First-principles data

Formula, Symmetry, Theory, Average electron effective mass [m_0]
NaAsF6, Fm-3m, rev-vdW-DF2, 0.95